Calculated properties

Calculations on RhCuCaO$_{4}$ (C2/c) with r²SCAN+U yield a Ca-site V$_{zz}$ of 4.06 ×10²¹ V/m², a quadrupole asymmetry parameter for calcium of 0.46, a modulus of the calcium nuclear quadrupole coupling e²Qq/h of 4.00 MHz, a highest Ca NQR frequency of 0.840 MHz, a Cu-site V$_{zz}$ of -10.0 ×10²¹ V/m² and a quadrupole asymmetry parameter for copper of 0.39.
Calculations on IrBi2 (Pnnm) with r²SCAN+rVV10 yield an Ir-site V$_{zz}$ of 17.8 ×10²¹ V/m², a quadrupole asymmetry parameter for iridium of 0.37, a modulus of the iridium nuclear quadrupole coupling e²Qq/h of 351 MHz and a highest Ir NQR frequency of 180 MHz.
Calculations on IrRhY$_{2}$Si$_{2}$ (Pmc2$_{1}$) with DFT-r2SCAN yield an Ir-site V$_{zz}$ of 14.0 ×10²¹ V/m², a quadrupole asymmetry parameter for iridium of 0.67, a modulus of the iridium nuclear quadrupole coupling e²Qq/h of 275 MHz and a highest Ir NQR frequency of 148 MHz.
With DFT-r2SCAN, we obtain for hexagonal intermetallic Y3IrPtIn3 (P-6, #174) a Pt-site V$_{zz}$ of 30.7 ×10²¹ V/m² and a quadrupole asymmetry parameter for platinum of 0.00.
Calculations on GaZnPt$_{2}$Ba (I-4m2) with DFT-r2SCAN yield a Pt-site V$_{zz}$ of -12.8 ×10²¹ V/m² and a quadrupole asymmetry parameter for platinum of 0.48.
Calculations on AuTl$_{5}$Cl$_{4}$ (I4/m) with r²SCAN+rVV10 yield an Au-site V$_{zz}$ of -2.09 ×10²¹ V/m², a quadrupole asymmetry parameter for gold of 0.00, a modulus of the gold nuclear quadrupole coupling e²Qq/h of 27.6 MHz and a highest Au NQR frequency of 13.8 MHz.
With DFT-r2SCAN, we obtain for ZnCa$_{2}$Sr (Pnma) a Sr-site V$_{zz}$ of -2.99 ×10²¹ V/m², a quadrupole asymmetry parameter for strontium of 0.81, a modulus of the strontium nuclear quadrupole coupling e²Qq/h of 22.0 MHz, a highest Sr NQR frequency of 3.47 MHz, a Ca-site V$_{zz}$ of 1.91 ×10²¹ V/m² and a quadrupole asymmetry parameter for calcium of 0.22.
With DFT-r2SCAN, we obtain for Pt$_{2}$MgSr$_{2}$ (Immm) a Pt-site V$_{zz}$ of -28.7 ×10²¹ V/m² and a quadrupole asymmetry parameter for platinum of 0.36.
With r²SCAN+rVV10, we obtain for BiPtSr (I4$_{1}$md) a Pt-site V$_{zz}$ of 24.9 ×10²¹ V/m² and a quadrupole asymmetry parameter for platinum of 0.00.
With r²SCAN+rVV10, we obtain for Bi$_{2}$IrBa$_{5}$ (Pnma) an Ir-site V$_{zz}$ of -29.0 ×10²¹ V/m², a quadrupole asymmetry parameter for iridium of 0.02, a modulus of the iridium nuclear quadrupole coupling e²Qq/h of 572 MHz and a highest Ir NQR frequency of 286 MHz.
With r²SCAN+rVV10, we obtain for IrAgK$_{2}$Cl$_{6}$ (R-3) an Ir-site V$_{zz}$ of -1.52 ×10²¹ V/m², a quadrupole asymmetry parameter for iridium of 0.00, a modulus of the iridium nuclear quadrupole coupling e²Qq/h of 30.1 MHz and a highest Ir NQR frequency of 15.0 MHz.
With DFT-r2SCAN, we obtain for Zn$_{4}$IrNiLa$_{2}$ (Amm2) an Ir-site V$_{zz}$ of 37.3 ×10²¹ V/m² and a quadrupole asymmetry parameter for iridium of 0.74.
Calculations on UNi$_{2}$Cs$_{2}$S$_{4}$ (C2/m) with DFT-r2SCAN yield a Cs-site V$_{zz}$ of -11.8 ×10²¹ V/m², a quadrupole asymmetry parameter for cesium of 0.02, a modulus of the cesium nuclear quadrupole coupling e²Qq/h of 0.975 MHz, a highest Cs NQR frequency of 0.209 MHz, a Ni-site V$_{zz}$ of -2.88 ×10²¹ V/m² and a quadrupole asymmetry parameter for nickel of 0.48.
Calculations on Zn$_{5}$Pd$_{2}$Ir (I4/mmm) with DFT-r2SCAN yield an Ir-site V$_{zz}$ of -9.60 ×10²¹ V/m², a quadrupole asymmetry parameter for iridium of 0.00, a modulus of the iridium nuclear quadrupole coupling e²Qq/h of 189 MHz and a highest Ir NQR frequency of 94.7 MHz.
With DFT-r2SCAN, we obtain for GaCuPtMg$_{3}$Y$_{3}$ (P-6) a Pt-site V$_{zz}$ of 27.7 ×10²¹ V/m² and a quadrupole asymmetry parameter for platinum of 0.00.
With DFT-r2SCAN, we obtain for AuRuTa$_{2}$ (I4/mmm) an Au-site V$_{zz}$ of -2.00 ×10²¹ V/m², a quadrupole asymmetry parameter for gold of 0.00, a modulus of the gold nuclear quadrupole coupling e²Qq/h of 26.5 MHz and a highest Au NQR frequency of 13.2 MHz.
Calculations on Ir2O2F3 (C2/c) with DFT-r2SCAN yield an Ir-site V$_{zz}$ of 6.89 ×10²¹ V/m², a quadrupole asymmetry parameter for iridium of 0.72, a modulus of the iridium nuclear quadrupole coupling e²Qq/h of 136 MHz and a highest Ir NQR frequency of 73.6 MHz.
With DFT-r2SCAN, we obtain for InPt$_{2}$Mg$_{2}$ (C2/c) a Pt-site V$_{zz}$ of -29.1 ×10²¹ V/m² and a quadrupole asymmetry parameter for platinum of 0.52.
Calculations on Pt$_{2}$ScSr (P4/mmm) with DFT-r2SCAN yield a Pt-site V$_{zz}$ of -4.52 ×10²¹ V/m² and a quadrupole asymmetry parameter for platinum of 0.00.
With DFT-r2SCAN, we obtain for AlAuPdZr (P6$_{3}$mc) an Au-site V$_{zz}$ of -0.70 ×10²¹ V/m², a quadrupole asymmetry parameter for gold of 0.00, a modulus of the gold nuclear quadrupole coupling e²Qq/h of 9.26 MHz and a highest Au NQR frequency of 4.63 MHz.
With DFT-r2SCAN, we obtain for ZnPtCaSi$_{2}$ (I-4m2) a Si-site V$_{zz}$ of 0.30 ×10²¹ V/m² and a quadrupole asymmetry parameter for silicon of 0.48.
With DFT-r2SCAN, we obtain for Au$_{2}$IrSc (P4/mmm) an Ir-site V$_{zz}$ of -11.9 ×10²¹ V/m² and a quadrupole asymmetry parameter for iridium of 0.00.
With DFT-r2SCAN, we obtain for In$_{4}$Pd$_{2}$IrBa (R-3m) an Ir-site V$_{zz}$ of -2.02 ×10²¹ V/m² and a quadrupole asymmetry parameter for iridium of 0.00.
With r²SCAN+rVV10, we obtain for the 121Sb Mössbauer spectrum of TlCdSb (Pnma) a Sb-site V$_{zz}$ of -2.30 ×10²¹ V/m² and a quadrupole asymmetry parameter for antimony of 0.13.